{"compound": "NaCaI3", "space_group": "R-3", "method": "DFT-r2SCAN", "volume [Å³/atom]": 39.7}
{"compound": "Mo2SiSe2S4", "space_group": "P3m1", "method": "r2SCAN+rVV10", "lattice thermal conductivity in its best direction at 300 K by the Boltzmann equation in r2SCAN [W/(m K)]": 57.07}
{"compound": "LaWB4", "space_group": "P6/mmm", "method": "Boltzmann equation in the hybrid HSE06", "remark": "without scattering by electrons; metallic, and in good metals electrons carry most of the heat; the lattice part leaves out scattering by electrons, so may be too high", "ratio of the best direction's lattice thermal conductivity to the worst's at 300 K by the Boltzmann equation in HSE06": 3.71, "lattice thermal conductivity in its worst direction at 300 K by the Boltzmann equation in HSE06 [W/(m K)]": 12.24, "mean lattice thermal conductivity in HSE06 at 300 K [W/(m K)]": 34.3}
{"compound": "Os2B", "space_group": "P63/mmc", "system": "spin-orbit: if heavy", "method": "the Boltzmann equation for a metal (on r2SCAN's electron-phonon coupling, with PBEsol's spin-orbit correction)", "phonon-limited resistivity at 300 K [μΩ cm]": 9.62, "phonon-limited resistivity at 300 K along the best direction in r2SCAN, with any correction for spin-orbit coupling [μΩ cm]": 9.22, "ratio of the highest to the lowest resistivity by direction in r2SCAN, with any correction for spin-orbit coupling": 1.07, "mean free path of electrons at 300 K in r2SCAN, with any correction for spin-orbit coupling [nm]": 11.6, "Drude lifetime of the electrons at 300 K in r2SCAN, with any correction for spin-orbit coupling [fs]": 16.3, "resistivity at 300 K of a square wire 8 nm wide in r2SCAN, with any correction for spin-orbit coupling [μΩ cm]": 16.0}